Simulation summary

We ran PBE on the HfMoAs4 (010) surface in Cm, #8 (10.1-Å-thick slab) (remark: doubtful: it includes the strain energy of another functional's geometry) and found that its surface energy is 1.4 J/m^2.
When the ordered Sn0.5Ge0.5O2 (010) surface in Cmmm, #65 (9.8-Å-thick slab) is calculated with LAK (remark: doubtful: it includes the strain energy of another functional's geometry), the surface energy is 1.4 J/m^2.
We ran PET-OMAD-S (machine-learned potential) on the In3As2Sb (11-20) surface in P3m1, #156 (6.6-Å-thick slab) and found that its surface energy is 0.5 J/m^2.
We ran rev-vdW-DF2 on the InAlO3 (11-20) surface in R3c, #161 (10.3-Å-thick slab) (remark: doubtful: it includes the strain energy of another functional's geometry) and found that its surface energy is 1.5 J/m^2.
We ran r²SCAN on the η2-AlCu (010) surface in C2/m, #12 (8.0-Å-thick slab) and found that its surface energy is 1.4 J/m^2.
We ran PBE on the CoCu (11-20) surface in R-3m, #166 (6.2-Å-thick slab) and found that its surface energy is 1.9 J/m^2.
When the (010) surface of Zr2NbCN2 in Imm2 (9.1 Å film) is calculated with PBEsol, the surface energy is 1.6 J/m^2.
We ran r²SCAN on the alpha-cristobalite SiO2 (001) surface in P43212, #96 (8.8-Å-thick slab) (remark: doubtful: it includes the strain energy of another functional's geometry) and found that its surface energy is 2.2 J/m^2. Experiment gives SiO2 (amorphous) a mean surface energy of 0.259 J/m² (296 K, heat of solution).
When the rock-salt HfN (001) surface in Fm-3m, #225 (4.5-Å-thick slab) is calculated with PBE, the surface energy is 1.5 J/m^2.
We ran vdW-DF-C09 on the β-Si3N4 (0001) surface in P63/m, #176 (4.4-Å-thick slab) (remark: doubtful: it includes the strain energy of another functional's geometry) and found that its surface energy is 3.3 J/m^2. Experiment gives Si3N4 (phase not stated) a mean surface energy of 1.8 J/m² (clean powder surface).
When the AuZn (10-10) surface in P63/mmc, #194 (10.2-Å-thick slab) is calculated with rev-vdW-DF2 (remark: doubtful: it includes the strain energy of another functional's geometry), the surface energy is 0.8 J/m^2.
We ran PBE on the In2AlAsSb2 (11-20) surface in P3m1, #156 (9.0-Å-thick slab) and found that its surface energy is 0.3 J/m^2.
When the (10-10) surface of Ag2F in P-3m1 (7.5 Å film) is calculated with LDA, the surface energy is 0.9 J/m^2.
When the (100) surface of TiZrO4 in P-421m (7.2 Å film) is calculated with rigid-ion Morse (force field), the surface energy is 2.1 J/m^2.
When the HfZr2CN2 (010) surface in Imm2, #44 (9.2-Å-thick slab) is calculated with LDA (remark: doubtful: it includes the strain energy of another functional's geometry), the surface energy is 1.9 J/m^2.
When the (010) surface of ZrO2 in Pca21 (15.3 Å film) is calculated with r²SCAN, the surface energy is 1.9 J/m^2. When ZrO2 (amorphous) is measured, the mean surface energy is 0.7 J/m² (surface enthalpy, derived from experimental data).
We ran SevenNet-0 (machine-learned potential) on the Sc2In2AlN5 (010) surface in Imm2, #44 (4.5-Å-thick slab) and found that its surface energy is 0.7 J/m^2.
We ran PBE on the (0001) surface of Li3Bi in P63/mmc (4.2 Å film) (remark: doubtful: it includes the strain energy of another functional's geometry) and found that its surface energy is 0.4 J/m^2.
When the (111) surface of Ta in Im-3m (6.6 Å film) is calculated with LDA (remark: doubtful: it includes the strain energy of another functional's geometry), the surface energy is 3.1 J/m^2. Experiment gives Ta (bcc, Im-3m) a mean surface energy of 2.8 J/m².
We ran PBEsol on the CoNiSi4 (11-20) surface in R-3m, #166 (7.5-Å-thick slab) and found that its surface energy is 1.8 J/m^2.
We ran PBE on the (010) surface of HfTiN in Pmn21 (10.3 Å film) (remark: doubtful: it includes the strain energy of another functional's geometry) and found that its surface energy is 2.6 J/m^2.
We ran PBEsol on the ordered Mg0.5Zn0.5O (010) surface in Pmmn, #59 (6.4-Å-thick slab) and found that its surface energy is 0.9 J/m^2.
We ran PBE on the (001) surface of MnSe in Fm-3m (12.8 Å film) (remark: doubtful: it includes the strain energy of another functional's geometry) and found that its surface energy is 0.1 J/m^2.
When the Ga3AlIn2N6 (10-10) surface in P31m, #157 (14.8-Å-thick slab) is calculated with PBE+D3(BJ) (remark: doubtful: it includes the strain energy of another functional's geometry), the surface energy is 1.8 J/m^2.
We ran PBEsol+D3 on the hexagonal CdS (11-20) surface (8.3-Å-thick slab) and found that its surface energy is 0.6 J/m^2.
When the ordered Ge0.5Si0.5O2 (100) surface in Cmmm, #65 (9.2-Å-thick slab) is calculated with LDA (remark: doubtful: it includes the strain energy of another functional's geometry), the surface energy is 1.6 J/m^2.
When the C2Si (11-20) surface in P3m1, #156 (4.4-Å-thick slab) is calculated with r2SCAN+rVV10, the surface energy is 2.4 J/m^2.
We ran WC on the In (111) surface in Im-3m, #229 (8.8-Å-thick slab) (remark: doubtful: it includes the strain energy of another functional's geometry) and found that its surface energy is 0.5 J/m^2. Experiment gives In (I4/mmm) a mean surface energy of 0.63 J/m² (generally measured just below melting point).
We ran LDA on the rutile SnO2 (100) surface in P42/mnm, #136 (4.8-Å-thick slab) (remark: doubtful: it includes the strain energy of another functional's geometry) and found that its surface energy is 1.6 J/m^2.
When the ordered Ga0.6Al0.4As (11-20) surface in R3m, #160 (4.1-Å-thick slab) is calculated with PBE, the surface energy is 0.5 J/m^2.
When the Fe2Co (100) surface in Fmmm, #69 (5.6-Å-thick slab) is calculated with PBEsol, the surface energy is 2.9 J/m^2.
We ran PBE on the β-NiAs2 (100) surface (11.8-Å-thick slab) (remark: doubtful: it includes the strain energy of another functional's geometry) and found that its surface energy is 1.2 J/m^2.